Calculated properties

Task: estimate the HSE12s result for ScIn₂Al (P4/mmm, #123).
Answer: C33 119.9 GPa, C44 31.88 GPa, Hill-averaged Poisson ratio 0.285, longitudinal sound velocity vl (polycrystalline) 4.457 km s⁻¹, isotropic aggregate VS 2.445 km s⁻¹ and Debye temperature (elastic) 295.0 K

Task: estimate the DFT (PBEsol) result for GaAlO₃ (R3̄, #148).
Answer: C33 398.5 GPa, C44 99.50 GPa, Hill-averaged Poisson ratio 0.282, longitudinal sound velocity vl (polycrystalline) 8.575 km s⁻¹, isotropic aggregate VS 4.722 km s⁻¹ and Debye temperature (elastic) 749.4 K

Task: estimate the DFT (PBEsol) result for MgNb₂B₆ (P6/mmm, #191).
Answer: C33 463.1 GPa, C44 233.7 GPa, Hill-averaged Poisson ratio 0.145, longitudinal sound velocity vl (polycrystalline) 10.08 km s⁻¹, isotropic aggregate VS 6.495 km s⁻¹ and Debye temperature (elastic) 1018 K

Task: estimate the HSEsol result for YScSn (P4/nmm, #129).
Answer: C33 173.5 GPa, C44 44.41 GPa, Hill-averaged Poisson ratio 0.222, longitudinal sound velocity vl (polycrystalline) 5.069 km s⁻¹, isotropic aggregate VS 3.031 km s⁻¹ and Debye temperature (elastic) 338.3 K

Q: What does hybrid DFT (HSE06) give for CoAl₃ (P6₃/mmc, #194)?
A: The C33 is 314.9 GPa, the C44 is 71.53 GPa, the Hill-averaged Poisson ratio is 0.274, the longitudinal sound velocity vl (polycrystalline) is 7.571 km s⁻¹, the isotropic aggregate VS is 4.227 km s⁻¹ and the Debye temperature (elastic) is 586.6 K.

Q: What does hybrid DFT (HSE06) give for Zr₂N₂Te (P6₃/mmc, #194)?
A: The C33 is 239.9 GPa, the C44 is 77.28 GPa, the Hill-averaged Poisson ratio is 0.292, the longitudinal sound velocity vl (polycrystalline) is 5.940 km s⁻¹, the isotropic aggregate VS is 3.220 km s⁻¹ and the Debye temperature (elastic) is 420.2 K.

Q: What does DFT (PBEsol) give for PdAuSn₄ (P4/mmm, #123)?
A: The C33 is 106.7 GPa, the C44 is 4.40 GPa, the unscreened plasma energy averaged over polarisation directions is 6.747 eV, the bare in-plane plasma frequency ωp,ab is 6.686 eV, the Drude plasma frequency for light polarized along c is 6.869 eV and the orientation-averaged ρλ product is 10.91 10⁻¹⁶ Ω m².

Q: What does DFT (PBEsol) give for ScPd₆Sb (P4/mmm, #123)?
A: The C33 is 245.7 GPa, the C44 is 87.28 GPa, the Hill-averaged Poisson ratio is 0.329, the longitudinal sound velocity vl (polycrystalline) is 4.966 km s⁻¹, the isotropic aggregate VS is 2.507 km s⁻¹ and the Debye temperature (elastic) is 335.4 K.